Simulation summary

crystal & case & method & isotropic ¹⁷O HFCC [MHz] & A$_{dip}$(¹⁷O) (A∥ = A$_{iso}$ + 2A_dip) [MHz] & oxygen-17 quadrupole coupling constant (QCC) [MHz] & atomic spin population (Voronoi partitioning) [electrons] \\
\hline
corundum (Al$_{2}$O$_{3}$) & substitutional magnesium impurity at the aluminum site, charge +1, spin 1, about C1 symmetry, nucleus: O with 4 Al at 1.88 to 2.04 Å, 7.21 Å from the atom with the most spin & PBEsol on HSE06 geometries & -6.49 & -14.8 & -1.25 & 0.185 \\